Calculated properties

Task: estimate the r²SCAN+rVV10 result for Hf2TiS6 [C2/m].
Answer: mean distance from the S site to its 3 nearest neighbours 2.503 Å